{"compound": "C dangling bond (backed by three Si, a C adatom over a second-layer C) with added SH near the interface of SiO2 on the polar faces of 4H-SiC", "system": "depth 0.4 Å from interface 1 into amorphous SiO2, 4H-SiC Si face (0001)", "method": "HSE06 hybrid DFT", "remark": "one site in one model; a lower structure may be missing; the passivant also bonds to other atoms; the defect moves or rebonds away from this site; a nearby site is lower; a lower state of another sort isn't counted; its depth differs with its charge; this method missed its lab check", "transition level above valence band of 4H-SiC (+1/0) [eV]": 2.03}
{"compound": "clean Ru(0001)", "system": "surface Ru atom (bonded to 9 Ru, and to N of the adsorbate; 0.1 Å above the adsorbate-free surface's top heavy atom) beside intact adsorbed (3-aminopropyl)triethoxysilane, surface concentration Γ = 0.63 nm⁻²", "method": "RPBE ΔSCF on r2SCAN+rVV10 geometries", "remark": "its lab check passed, but had no case like this", "core-level Ru 3d5/2 binding energy (from the Fermi level, calibrated to one measured line) [eV]": 279.81, "core-level Ru 3d5/2 binding-energy shift (relative to the substrate's own line) [eV]": -0.19}
{"compound": "TiSi2", "space_group": "Cmcm", "system": "Re on Ti's site, rich limits set by the pure elements or spontaneous vacancies, ignoring other compounds", "method": "RPBE on r2SCAN geometries", "remark": "not checked against measurements", "solution energy (Ti-rich, Re from bulk Re) [eV]": 2.07, "solution energy (Si-rich, Re from bulk Re) [eV]": 0.69}
{"compound": "gas-phase dissociation Hf(iPr)(NMe2)3 → Hf(iPr)(NMe2)2 + NMe2", "method": "r2SCAN-D4//ωB97X-D3(BJ)", "remark": "not checked against measurements", "bond dissociation energy at 0 K [eV]": 3.98}
{"compound": "HfZrO4", "space_group": "Pc", "system": "Sc on Hf's site next to Y on Hf's site, polar orthorhombic phase, Hf and Zr in alternate (001) planes, charge -1, spin 1/2, about C1 symmetry, nucleus: Zr with 7 O at 2.04 to 2.24 Å, 2.14 Å from the atom with the most spin", "method": "HSE06 hybrid DFT", "remark": "this charge is never the stable one", "quadrupole coupling eQVzz/h of ⁹¹Zr [MHz]": 17.8, "field-gradient asymmetry η": 0.40, "net spin on the atom (in its Voronoi cell) [electrons]": -0.010, "net s spin on the atom (in its PAW sphere) [electrons]": -0.001, "net d spin on the atom (in its PAW sphere) [electrons]": -0.008}
{"compound": "low-cristobalite SiO2 (101) facet terminated by single silanols at 4.9/nm²", "system": "Sb atom (in C3H9ClSbSiTe; bonded to Cl and Te, and to O of the surface) of the adsorbed product of the step O-SbCl2* + Te(SiMe3)2 → O-SbCl(Te(SiMe3))* + SiMe3Cl (earlier: SbCl3 binds at O-H and loses Cl as HCl), surface concentration Γ = 0.61 nm⁻²", "method": "r2SCAN ΔSCF on r2SCAN+rVV10 geometries", "remark": "its lab check passed, but had no case like this; its calibration, in a metal, may not carry over; the product may have lower forms; less sure, as electrons probably drifted into a level that the hole pulls down", "core-level Sb 3d5/2 binding energy (from the vacuum level of the adsorbate-free surface, calibrated to one measured line) [eV]": 535.75}
{"compound": "gaseous W(C2Me2)(CO)4", "system": "name: (2-butyne)tetracarbonyltungsten", "method": "binary-encounter-Bethe (BEB) theory on G0W0 levels//ωB97X-D3(BJ)", "remark": "not checked against measurements", "peak total electron-impact ionization cross section [Å²]": 28.6, "electron energy at the peak of the ionization cross section [eV]": 78}
{"compound": "near-interfacial B_i defect in an a-SiO2/a-InGaZnO4 stack", "system": "0.6 Å from interface 2 in a-SiO2, bonded to 3 O for q = +3 and to 3 O for q = +1", "method": "TASK", "remark": "one site in one model; shallow levels aren't counted; includes a wider rearrangement of the stack; the defect moves or rebonds away from this site", "stable charge across the gap of amorphous InGaZnO4 [e]": 3}
{"compound": "non-crystalline In-Ga oxide of metal composition In:Ga = 1:2", "system": "O atom (bonded to 1 In and 2 Ga; 2.57 Å from the defect) at interstitial H (charge -1; as H on metal; nearest metals In at 1.8 Å, In at 2.0 Å, Ga at 2.7 Å, Ga at 2.9 Å and Ga at 3.0 Å)", "method": "HSE06 on r2SCAN geometries", "remark": "such values missed their lab check; a learned potential made the glass; usually not the lowest form at this charge; the sign means little, as η is near 1", "quadrupole coupling C_Q of ¹⁷O [MHz]": -5.46}
{"compound": "(0001) surface of α-Al2O3, hydroxylated with 15.3 bridging OH per nm²", "system": "reaction O-H* + SnMe(NMe2)3 → O-SnMe(NMe2)2* + HNMe2 (first ligand exchange), A_cell = 1.37 nm²", "method": "HSE06-D3(BJ)//r2SCAN+rVV10", "remark": "r2SCAN+rVV10 missed its lab check on barriers; includes a rearrangement after desorption", "overall barrier (largest rise from any state to a later one, desorption included) [eV]": 0.78}
{"compound": "the gas-phase dissociative electron attachment e⁻ + CoCp(thf) → CoCp⁻ + THF", "system": "thf: tetrahydrofuran", "method": "ωB97M-V//ωB97X-D3(BJ)", "remark": "not checked against measurements; a structure keeps a stray imaginary mode", "thermochemical threshold energy at 0 K [eV]": 0.40}
{"compound": "fluorinated wurtzite ZnO(10-10), with 11.9 F per nm²", "system": "ligand transfer F* + Sn(CH3)4 → CH3* + SnF(CH3)3, which hands CH3 to a top Zn atom (originally bonded to 4 F and 1 O), 1.34 nm² cell", "method": "rev-vdW-DF2//r2SCAN+rVV10", "remark": "r2SCAN+rVV10 missed its lab check on barriers; the surface is metastable, as it has a lower form", "activation barrier (from the adsorbed state) [eV]": 0.77, "transition-state energy (relative to the separated reactants) [eV]": 0.40, "reverse barrier (from the adsorbed products) [eV]": 0.80}
{"compound": "VAl3", "space_group": "I4/mmm, tetragonal", "system": "D0₂₂, [100] uniaxial-stress tension (transverse and shear stresses zero)", "method": "r2SCAN meta-GGA", "remark": "not checked against measurements; run without spin, though a magnetic state lies lower at the highest stress; approximate; only a few wavevectors were tested", "true stress at the first instability (by a soft phonon) [GPa]": 21.4, "engineering tensile strain at the first instability [%]": 13.6}
{"compound": "β-ZrF4 (-111) surface", "system": "ligand transfer F* + Al(CH3)3 → CH3* + AlF(CH3)2, which hands CH3 to a top Zr atom (originally bonded to 6 F), 1.80 nm² slab cell", "method": "transition-state theory on r2SCAN+rVV10", "remark": "this method missed its lab check on barriers; a higher saddle may lie on the way; a lower path may exist; the products lie above the transition state", "log10 of the rate of crossing the barrier in s⁻¹ (from the gas at 1 Torr, per free site, 250 °C)": 4.1, "log10 of the rate of crossing the barrier in s⁻¹ (from the gas at 1 Torr, per free site, 350 °C)": 3.4, "log10 of the rate constant of crossing the barrier in s⁻¹ (from the adsorbed state, 150 °C)": 8.9, "log10 of the rate constant of crossing the barrier in s⁻¹ (from the adsorbed state, 250 °C)": 9.6, "log10 of the rate constant of crossing the barrier in s⁻¹ (from the adsorbed state, 350 °C)": 10.0}
{"compound": "Si2N2O", "space_group": "Cmc21", "system": "vacancy of N, charge +3", "method": "r2SCAN meta-GGA", "remark": "metastable, as the same atoms form a lower defect; a lower, rearranged state exists", "Bader charge of Si (one atom 2.2 Å from the defect's centre) [e]": 3.03, "Bader charge of O (one atom 2.7 Å from the defect's centre) [e]": -1.61, "Bader charge of Si (mean over 2 atoms 2.7 Å from the defect's centre) [e]": 3.08, "Bader charge of N (mean over 2 atoms 2.8 Å from the defect's centre) [e]": -2.29, "Bader charge of O (one atom 2.8 Å from the defect's centre) [e]": -1.61, "Bader charge of N (mean over 4 atoms 2.9 Å from the defect's centre) [e]": -2.29}
{"compound": "reaction Rh(MeCp)(chd)* + O* → Rh(cyclo[CH2CHCHCHCHCH])(MeCp)* + OH* on Rh(111) precovered with 7.6 O per nm²", "system": "1.57 nm² cell, chd: 1,3-cyclohexadiene", "method": "RPBE//rev-vdW-DF2", "remark": "includes a transfer of charge that depends on the cell, and is probably overstated; the layer has a lower arrangement that the search missed; the layer rearranges into a higher form than its reference, and a lower one may exist; the search may have missed a lower arrangement of the layer", "activation barrier from the separately adsorbed reactants [eV]": 0.64}
{"compound": "rutile SnO2", "system": "Rh-for-Sn substitution (RhSn), charge 0, spin 1/2, about D2h symmetry, nucleus: Sn with 6 O at 2.06 to 2.07 Å, 3.7 Å from the atom with the most spin, mean of 4 alike", "method": "PBEsol on HSE06 geometries", "remark": "the isotropic part lacks core polarization", "isotropic ¹¹⁹Sn hyperfine coupling a [MHz]": 15.9, "axial ¹¹⁹Sn hyperfine coupling b (A∥ = a + 2b) [MHz]": 0.47}
{"compound": "GaN", "system": "complex formed by an In-for-Ga substitution and a Zn-for-Ga substitution (InGa–ZnGa), total magnetization (μB): 1 for q = 0, 0 for q = -1", "method": "HISS", "remark": "this method missed its lab check", "transition level above valence band (0/-1) [eV]": 0.69, "transition level below conduction band (0/-1) [eV]": 3.37}
{"compound": "gaseous RuI(CO)", "system": "name: carbonyliodoruthenium", "method": "G0W0@ωB97X-D3(BJ)//ωB97X-D3(BJ)", "remark": "not checked against measurements; a ground state's spin is unsure", "binding energy of occupied level 7 (counted from the highest, with levels of like energy grouped) [eV]": 11.7, "binding energy of occupied level 8 (counted from the highest, with levels of like energy grouped) [eV]": 12.6, "binding energy of occupied level 9 (counted from the highest, with levels of like energy grouped) [eV]": 16.4, "binding energy of occupied level 10 (counted from the highest, with levels of like energy grouped) [eV]": 16.6, "binding energy of occupied level 11 (counted from the highest, with levels of like energy grouped) [eV]": 19.6, "binding energy of occupied level 12 (counted from the highest, with levels of like energy grouped) [eV]": 20.0}
{"compound": "an O vacancy holding one H in amorphous In-Ti oxide (In:Ti = 5:1)", "system": "mean over sites, Fermi level at the conduction band minimum, against ½O2 and ½H2", "method": "r2SCAN meta-GGA", "remark": "a learned potential made the glass; not checked against measurements; single trapped electrons weren't searched, and may be lower in hybrids; some of its traps are shallow in r2SCAN, and may ionise in a larger cell; at some sites another trap is over 1 eV lower", "formation energy (charge -1) [eV]": 4.95}
{"compound": "V_As near the Al2O3/As-terminated In0.5Ga0.5As(001) interface", "system": "interface 1 (Al2O3 on the upper As-terminated (001) face of In0.5Ga0.5As), 3.8 Å into In0.5Ga0.5As, bonded to 2 Ga + 2 In", "method": "TASK", "remark": "one site in one model; one charge is only metastable; includes a wider rearrangement of the stack; the same calculation in HSE06 missed its lab check", "transition level above valence band of In0.5Ga0.5As (+3/+1) [eV]": -0.62, "transition level above valence band of In0.5Ga0.5As (+2/+1) [eV]": -1.05}
{"compound": "a-InGaZnO (In:Ga:Zn = 1:4:1)", "system": "O atom (bonded to 3 Ga; 2.78 Å from the defect) at an O vacancy holding one H (charge +1; as H on metal; the missing O was bonded to 1 In and 2 Ga; nearest metals Ga at 2.1 Å, In at 2.5 Å, Ga at 2.6 Å, Ga at 3.2 Å and Ga at 3.4 Å)", "method": "r2SCAN meta-GGA", "remark": "such values missed their lab check; a learned potential made the glass", "quadrupole coupling C_Q of ¹⁷O [MHz]": 4.12, "field-gradient asymmetry η": 0.39}
{"compound": "Y at the Mo Σ3 (112) symmetric tilt GB with [1-10] tilt axis (bcc)", "system": "1 solute atom per 0.73 nm²", "method": "r2SCAN meta-GGA", "remark": "this method missed its lab check", "segregation energy from a substitutional site in bulk Mo (negative if bound) (most stable site) [eV]": -0.21}
{"compound": "Si", "space_group": "Fd-3m", "system": "Ir on Si's site at the Lomer edge dislocation, Burgers vector 1/2⟨110⟩, line along ⟨110⟩, glide plane (001), core structure: 5/7 ring, one defect per 15.4 Å of line", "method": "r2SCAN meta-GGA", "remark": "the crystal between the cell's cores is strongly sheared", "distance from Ir to its nearest atom (in the bulk, charge +1) [Å]": 2.32, "Löwdin charge of Ir (in the bulk, charge +1) [e]": 0.17}
{"compound": "amorphous In-Ga oxide (In:Ga = 2:1)", "system": "In atom (bonded to 6 O; 3.05 Å from the defect) at interstitial H (charge +1; as a hydroxyl; nearest metals Ga at 2.4 Å, In at 2.6 Å, Ga at 2.8 Å, Ga at 2.9 Å and In at 3.0 Å)", "method": "LAK on r2SCAN geometries", "remark": "such values missed their lab check, which had only other elements; a learned potential made the glass", "quadrupole coupling C_Q of ¹¹⁵In [MHz]": 224}
{"compound": "single N-for-O substitution in a low-density model of amorphous InGaZnO4 at 4.75 g/cm³", "system": "threefold O site in the pristine host, with Ga at 1.84 Å and In at 2.04 and 2.11 Å", "method": "HSE06 (relaxed in HSE06)", "remark": "a learned potential made the glass; not checked against measurements, and a related check on crystals missed; one site in one model", "transition level below conduction band (+1/0) [eV]": 0.50, "transition level above valence band (+1/-1) [eV]": 1.94, "transition level above valence band (+1/0) [eV]": 2.06}
{"compound": "non-crystalline In-Zn oxide of metal composition In:Zn = 1:2", "system": "Zn atom (bonded to 4 O; 3.52 Å from the defect) at an O vacancy holding one H (charge -1; as H on metal; the missing O was bonded to 2 In and 2 Zn; nearest metals In at 1.9 Å, Zn at 2.1 Å, Zn at 2.1 Å, In at 2.2 Å and Zn at 3.5 Å)", "method": "HSE06 on r2SCAN geometries", "remark": "such values missed their lab check; a learned potential made the glass; it may ionize in a larger cell; metals trap two of the electrons, and in HSE06 such forms are almost never as stable as charge +1; the sign means little, as η is near 1", "quadrupole coupling C_Q of ⁶⁷Zn [MHz]": -19.8}
{"compound": "TiSi", "space_group": "Pnma, orthorhombic", "system": "Au diffusing by the vacancy mechanism, replacing titanium, paired with a titanium vacancy, with b < c < a", "method": "r2SCAN meta-GGA", "remark": "not checked against measurements; activation energies built on it missed their lab check", "migration barrier (along [010]) [eV]": 3.33, "upper bound on the migration barrier (in all three dimensions) [eV]": 3.82, "top of the highest hop in which the guest moves (above the lowest guest-vacancy pair) [eV]": 0.76}
{"compound": "Cu", "space_group": "Fm-3m, cubic", "system": "substitutional Mn-Ru pair (both on Cu sites), 108-site supercell, pair separation 2.50 Å, lattice-site separation 2.53 Å, 4 common host neighbors", "method": "r2SCAN meta-GGA", "magnetic moment of Mn [μB]": 3.80, "magnetic moment of Ru [μB]": 0.02}
{"compound": "CoSi2", "space_group": "Fm-3m, cubic", "system": "Pd interstitial (Pd_i)", "method": "RPBE on r2SCAN geometries", "remark": "not checked against measurements; it pushes an atom of Co off its site", "solution energy (against bulk Pd) [eV]": -0.01}
{"compound": "two O-for-Te substitutions on adjacent sites of one Te plane in free-standing 2H-phase monolayer MoTe2", "method": "HSE06 hybrid DFT", "most stable charge with Fermi level in mid gap [e]": 0.00, "highest stable charge [e]": 0.00, "lowest stable charge [e]": -1}
{"compound": "SiH(GeH3)2-GeH3 + H2SO5 reaction in water (Si–Ge bond oxidation, cluster model of SiGe)", "system": "one-step oxidation mechanism, with 3 additional explicit waters, etchant as a preformed complex at 1 M", "method": "PBE0-D3(BJ)/SMD//B3LYP-D4", "remark": "this method missed its lab check", "Gibbs energy of the reactant complex relative to the separated reactants (25 °C) [kJ/mol]": 34.2, "Gibbs energy of the transition state relative to the separated reactants (Si-O forms, Ge-O forms, Si-Ge breaks, O-O breaks and 2 H transfers, 25 °C) [kJ/mol]": 127.4, "Gibbs energy of the product complex relative to the separated reactants (25 °C) [kJ/mol]": -379.9}